Computed values

Q: What does harmonic transition-state theory on optB88-vdW//rev-vdW-DF2 give for the reaction Ru(dmpd)2* → Ru(dmpd)* + dmpd* on Ru(0001) precovered with 7.5 O per nm² (1.59 nm² cell, dmpd: 2,4-dimethylpentadienyl) (remark: the same calculation in rev-vdW-DF2 missed its lab check on clean surfaces' barriers; the barrier may be far too high, as the path may not begin at the reactant's lowest pose; any barrier to entering the layer is left out; DFT didn't follow the whole path; the saddle is mainly another motion than the bond's breaking; may be too fast, as any rise to the separated fragments isn't counted)?
A: The log10 of the probability of reaction per impinging gas molecule at 300 °C, provided the layer does not block it is -1.5.

Q: What does ωB97X-D3(BJ) give for the gas-phase formation of Sc(CH3S)Cl2 and HCl from ScCl3 and CH3SH by protonolysis?
A: The r_Sc–S (new bond in product 1) is 2.34 Å, the MBO(Sc–S) for the new bond in the first product is 1.20, the Sc Hirshfeld charge (first product) is 0.64 e, the new H–Cl bond length in the second product is 1.28 Å and the Mayer's bond order for the new hydrogen-chlorine bond in the second-listed product is 0.99.

Task: estimate the r2SCAN result for an In atom (bonded to 4 O; 3.35 Å from the defect) at interstitial H (charge -1; as a hydroxyl; nearest metals In at 2.4 Å, Ga at 2.6 Å, In at 2.6 Å, In at 2.7 Å and In at 2.8 Å) in amorphous oxide of In and Ga in the atomic ratio 3:1 (remark: not checked against measurements; a learned potential made the glass; it may ionize in a larger cell; metals trap two of the electrons, and in HSE06 such forms are almost never as stable as charge +1; without the cell's charged background, about 0.2 eV higher per unit of positive charge; with the core hole its sign may differ).
Answer: In 1s binding energy shift in the initial-state approximation, relative to the In mean in the pristine film 0.24 eV and ΔEB(In 1s, initial state) with respect to the same site in the defect-free cell 0.03 eV

Q: What does r2SCAN+rVV10 give for In(acac)3 adsorbed on hydroxylated bixbyite In2O3(111), with 3.4 bridging OH per nm² (coverage 0.56 per nm², intact) (remark: partly dissociated, with a bond stretched by over 18%; a bond of the surface opens)?
A: The shortest C-In bond length between adsorbate and surface is 2.38 Å, the shortest O-In bond length between adsorbate and surface is 2.16 Å, the shortest In-O bond length between adsorbate and surface is 2.08 Å, the shortest C-O bond length between adsorbate and surface is 1.44 Å, the minimum H-bond length, surface O-H···O (H···acceptor distance) is 1.88 Å and the maximum adsorption-induced In–O bond length change is 1.591 Å.

Task: estimate the rev-vdW-DF2 result for the reaction CH2CHO* + O* → CH2CO* + OH* on Pt(111) (remark: not checked against measurements).
Answer: surface reaction energy ΔE, each adsorbate in its own cell -0.63 eV

Q: What does HSE06 give for Ag on Al's site in alpha-Al2O3 (space group R-3c) (net spin 1 μB at charge -1 and 0 μB at charge -2) (remark: from an extrapolated curve; such barriers missed their lab check, and real ones can be far lower)?
A: The classical thermal barrier for hole capture from the 1D configuration-coordinate model, starting charge state -2 is 1.05 eV.

Task: estimate the PBEsol on r2SCAN geometries result for Ti on Si's site in ZrSi2 (space group Cmcm) (the lowest of the inequivalent sites, rich limits set by the pure elements or spontaneous vacancies, ignoring other compounds) (remark: not checked against measurements).
Answer: solution energy of Ti under Zr-rich conditions, relative to bulk Ti -0.36 eV and solution energy of Ti under Si-rich conditions, relative to bulk Ti 0.78 eV

Q: What does r2SCAN+rVV10 give for the removal of one surface atom as AgO(g) on Ag(100) slab, initially bare, with O surface coverage of 12.0 atoms per square nanometre (1.33 nm² cell) (remark: not checked against measurements; a rebuilt layer, which a real surface needn't reach; an upper bound)?
A: The removal energy at the easiest site found, with any ligands taken from the surface is 4.79 eV.

Q: What does r2SCAN+rVV10 on rescaled r2SCAN geometries give for Cl at an interstitial site (Cl_i) in TiAlN2 (titanium aluminum nitride) (space group I41/amd, tetragonal) (Cl takes a site of N and pushes that atom out, under 1 bar each of HCl and H2, if no compound forms) (remark: not checked against measurements; the small cell strains the interstitial, raising its energy)?
A: The log₁₀ solubility of Cl (Cl/host atomic ratio) at 100 °C is -118.6, the log₁₀ solubility of Cl (Cl/host atomic ratio) at 400 °C is -68.0 and the log₁₀ solubility of Cl (Cl/host atomic ratio) at 800 °C is -44.4.

Q: What does r2SCAN+rVV10 give for Hf0.25Zr0.75O2:Ba (Pca2₁, 3.12% cation-site substitution, 1.56% of O sites vacant for charge balance) (stress-free, one quasi-random Zr24Hf7BaO63 cell) (remark: not checked against measurements)?
A: The cell length a is 5.282 Å, the unit-cell edge b is 5.052 Å and the cell parameter c is 5.101 Å.

Task: estimate the ωB97M-V/SMD//B3LYP-D4 result for Si–O bond cleavage in SiF3-OSiH3 (a cluster model of SiO2) by HF2⁻ in aqueous solution (6 further explicit waters, etchant at 1 mol/L, associative path) (remark: this method missed its lab check).
Answer: ΔG(isolated reactants → Si–O cleavage TS4) at 25 °C -19.2 kJ/mol and relative Gibbs energy of the post-reaction complex (25 °C, separated reactants as zero) -24.0 kJ/mol

Q: What does HSE06 give for Si on As's site with added H near the interface of Al2O3 on As-terminated In0.5Ga0.5As(001) (3.8 Å into the In0.5Ga0.5As from interface 1, the upper As-terminated (001) face of In0.5Ga0.5As against Al2O3) (remark: one site in one model; not checked against measurements)?
A: The passivation reaction energy Er (products minus reactants) using H2 molecules as the reference, with the Fermi level halfway between the In0.5Ga0.5As band edges is -0.08 eV.

Q: What does HSE06 give for an O vacancy near the interface of SiO2-on-Si(001) (structure model 3) (0.4 Å into the amorphous SiO2 from interface 1, at a site bonded to 2 Si) (remark: one site in one model; one charge is only metastable; this method missed its lab check; includes rebonding)?
A: The ε_vert(+1→0) − EV(Si) is 1.21 eV, the ionic relaxation energy in charge state 0 after a vertical transition from charge state +1 is 3.75 eV and the mass-weighted atomic displacement on charge capture or emission, ΔQ (+1/0) is 16.5 amu^½ Å.

Task: estimate the r2SCAN result for an O atom (bonded to 1 Ga and 3 Zn; 3.16 Å from the defect) at an O vacancy with one H 2.8 Å away (charge -1; as H on metal; the missing O was bonded to 3 Ga; the metals nearest to the vacant site are Ga at 1.5 Å, Ga at 1.6 Å, Ga at 2.5 Å, Zn at 3.3 Å and Zn at 3.7 Å) in amorphous oxide of Ga and Zn in the atomic ratio 1:2 (remark: such values missed their lab check; a learned potential made the glass; metals trap two of the electrons, and in HSE06 such forms are almost never as stable as charge +1).
Answer: C_Q(¹⁷O) -1.71 MHz and ηQ 0.41

Q: What does transition-state theory on RPBE give for an isolated Mg adatom at the A-type step (square microfacet) of Ni(111) (remark: the same calculation in r2SCAN+rVV10 missed its lab check on barriers; the prefactor is assumed, and may be tenfold off)?
A: The kex,down per path (T = 25 °C) is 0.54 s⁻¹, the kex,down per path (T = 100 °C) is 180 s⁻¹, the kex,down per path (T = 250 °C) is 140000 s⁻¹ and the kex,down per path (T = 400 °C) is 5.4e+06 s⁻¹.

Q: What does r2SCAN + one-dimensional multiphonon theory with HSE06 coupling give for N at an interstitial site (N_i) in ordered Hf0.5Zr0.5O2 (space group Pc, monoclinic) (net spin 0 μB at charge -1 and 1 μB at charge -2) (remark: one charge is never the lowest (negative U); the host also self-traps holes; other routes probably dominate; such values missed their lab check badly, and real capture can be far faster)?
A: The direct multiphonon hole capture cross-section at 300 K, charge state -2 is 3.3e-19 cm².

Task: estimate the HSE06 result for interstitial Ru diffusion in wurtzite BeO (space group P63mc, hexagonal) (path: the lowest for long-range travel within one plane, charge +1) (remark: a rival form or path lies close; not checked against measurements).
Answer: migration volume (positive if pressure raises the barrier) -0.8 Å³

Task: estimate the r2SCAN result for the N-Zn pair (NP–ZnGa) in GaP (gallium phosphide) (charge -1, C3v symmetry, local vibrational mode: the highest of 2, 2-fold degenerate).
Answer: isotopic shift in harmonic frequency on replacing the defect's ¹⁴N with ¹⁵N -16.3 1/cm

Q: What does HISS give for a •N≡Ga3 dangling bond with an added H, near the interface of HfO2 on GaN(0001) (1.3 Å into the GaN from interface 2, the N face, (000-1), of GaN against HfO2) (remark: one site in one model; a lower structure may be missing; not checked against measurements)?
A: The dissociation energy for release of a free H atom, defect charge q = 0 in both initial and final states is 4.72 eV, the Eb vs. free H atom (EF = Ev + Eg/2 in GaN, > 0 if bound) is 4.62 eV and the hydrogen binding energy referenced to the isolated atom in the n-type limit (Fermi energy at the CBM of GaN, positive if favorable) is 2.59 eV.

Q: What does HSE06 give for vanadium (V, which isn't a vacancy) on Si's site in 3C-SiC (space group F-43m) (in its lowest form at each charge) (remark: not checked against measurements)?
A: The hydrostatic strain-induced shift in formation energy for charge state q = 0 at ΔV/V = -1.5% is 82 meV, the hydrostatic strain-induced shift in formation energy for charge state q = 0 at ΔV/V = +1.5% is -80 meV, the formation energy shift for q = 0 under -2% in-plane biaxial strain on (001), energetically preferred orientation is 68 meV, the formation energy shift for q = 0 under +2% in-plane biaxial strain on (001), energetically preferred orientation is -198 meV, the change in defect formation energy at -1% strain under uniaxial stress along [110] for charge state 0, most favorable orientation is 19 meV and the change in defect formation energy at +1% strain under uniaxial stress along [110] for charge state 0, most favorable orientation is -49 meV.

Q: What does optB88-vdW on rev-vdW-DF2 geometries give for an ordered monolayer of the amine C8H19N (R-NH2 → RNH2*, R = octyl) on bare Ir(111) substrate (5.24 molecules per nm², 1 per cell) (remark: not checked against measurements; noisy by about 0.05 eV)?
A: The φ (uncoated substrate) is 5.77 eV.

Q: What does PBEsol give for the band of the Si-O stretch of O bonded to Ru and Si (one mode per cell) at the reacting site after the step O-Ru(C5H5)* + H2O → O-Ru(OH)* + CpH (earlier: RuCp2 binds at O-H and loses Cp as CpH) on α-cristobalite SiO2(101) with 4.9 single silanols per nm² (1.6 nm² cell) (remark: not checked against measurements; the product may have lower forms)?
A: The surface-normal component of the infrared intensity per cell is 97 km/mol.

Q: What does r2SCAN give for the (001) surface plane of PtSi (platinum silicide) (space group Pnma, orthorhombic) (MnP-type structure, axes b < a < c, 17.9 Å slab, cut between atomic planes 0.98 Å apart, with Si outermost on both sides, reconstructed in a cell of 5.61 × 7.22 Å, on one of the slab's two faces, for the outermost Si atom) (remark: in r2SCAN the structure is unstable, or nearly so, even before it's strained)?
A: The Bader charge is 0.56 e and the d_min(Si-Pt) is 2.486 Å.

Task: estimate the PBEsol ΔSCF on r2SCAN+rVV10 geometries result for a Co atom (in C3HCoNO4; bonded to 3 C and N, and to Si of the surface) of reacted Co(CO)3(NO) (turned into C3HCoNO4 (with H from the slab, on Si)) on Si(100)-(2×1), with one OH and one H on each dimer, and every OH on the same side of the row (coverage 0.85 per nm²) (remark: its lab check passed, but had no case like this; the surface is metastable, as it has a lower form; its calibration, in a metal, may not carry over; other products may be lower; less sure for a transition metal in a compound).
Answer: Co 2p3/2 BE (vs. E_vac of the adsorbate-free surface, one-point calibration to experiment) 784.62 eV